formula	method	remark	activation barrier from the adsorbed reactant [eV]
surface reaction CH3CH_ads → CH3C_ads + H_ads on NiSi(111), Ni/Si termination	r²SCAN+rVV10//rev-vdW-DF2	the same calculation in rev-vdW-DF2 missed its lab check	1.22
bond scission of adsorbed CHCCHCCCH that gives CHCCCHCC* and H* on ruthenium (10-11)	RPBE//rev-vdW-DF2	-	0.84